compound; case; functional; length of the Si–Si bond to the leaving group [Å]; imag. freq. (abs. value) [1/cm]
the second transition state in the aqueous cleavage of the Si-Si bond of SiH(OSiH3)(SiH3)-SiH3 (a cluster model of silicon's native oxide) by HF2⁻ with NH4⁺; "3 further explicit waters, etchant at 1 mol/L, its parts already together, associative path; at this point: Si-Si breaks"; B3LYP-D4/C-PCM; 3.113; 30